DFT results

* PrRh2Ge2 in I4/mmm: r²SCAN rms displacement along one axis at 298 K (Pr) 0.077 Å, rms displacement along one axis at 298 K (Rh) 0.068 Å, rms displacement along one axis at 298 K (Ge) 0.072 Å